{"formula": "substitutional Se at the N dangling-bond site (two Si neighbours) close to the Si3N4/GaN polar-face interfaces", "case": "interface 1, GaN (0001) (Ga face)/amorphous Si3N4, d = 5.4 Å into the Si3N4", "xc": "r2SCAN", "remark": "one site in one model; a metastable level in HSE06; the same calculation in HSE06 missed its lab check", "Et − Ev (+1/0), GaN [eV]": 0.68}
{"formula": "a Ga vacancy near the interface of Al2SiO5 on GaN(0001)", "case": "4.1 Å into the GaN from interface 2, the N face, (000-1), of GaN against Al2SiO5, at a site bonded to 4 N", "xc": "HISS", "remark": "one site in one model; a nearby site is lower; a lower state of another sort isn't counted; the same calculation in HSE06 missed its lab check", "Et − Ev (-2/-3), GaN [eV]": 2.73}
{"formula": "nitrogen vacancy (V_N) in the vicinity of the HfO2/GaN(0001) interface", "case": "1.5 Å from the HfO2/Ga-face GaN(0001) interface (interface 1), on the GaN side", "xc": "HISS", "remark": "one site in one model; one charge is only metastable; the same calculation in HSE06 missed its lab check", "Et − Ev (-1/-2), GaN [eV]": 4.35, "Et − Ev (-1/-3), GaN [eV]": 4.36, "Et − Ev (-2/-3), GaN [eV]": 4.38}
{"formula": "an O vacancy with 2 N in place of 2 O beside it near the interface of Al2O3 on GaN(0001)", "case": "0.8 Å into the amorphous Al2O3 from interface 1, the Ga face, (0001), of GaN against Al2O3", "xc": "HISS", "remark": "one site in one model; involves a charge at which two N have bonded as N2 or its anion; the defect moves or rebonds away from this site; includes a wider rearrangement of the stack; the same calculation in HSE06 missed its lab check", "Et − Ev (+4/+3), GaN [eV]": 1.42, "Et − Ev (+3/0), GaN [eV]": 1.73}
{"formula": "near-interface V_O–H defect in the SiO2/GaN(1-100) stack", "case": "within non-crystalline SiO2, 0.7 Å from interface no. 1", "xc": "HSE06", "remark": "one site in one model; a metastable level; the passivant doesn't stay bonded at the defect; its depth differs with its charge; this method missed its lab check", "Et − Ev (+3/+2), GaN [eV]": 1.03}
{"formula": "V_Al near the Al0.25Ga0.75N/GaN(0001) interface, with the Al0.25Ga0.75N pseudomorphic", "case": "6.1 Å into Al0.25Ga0.75N from interface 2, N-face GaN (000-1) / Al0.25Ga0.75N, 4-fold N coordination", "xc": "HSE06", "remark": "one site in one model; a metastable level; the defect moves or rebonds away from this site; this method missed its lab check", "Et − Ev (+3/+2), GaN [eV]": 0.86, "thermodynamic transition level (+3/+2), energy below the conduction band edge of GaN [eV]": 2.35, "Et − Ev (+3/+2), Al0.25Ga0.75N [eV]": 1.13, "thermodynamic transition level (+3/+2), energy below the conduction band edge of Al0.25Ga0.75N [eV]": 2.58}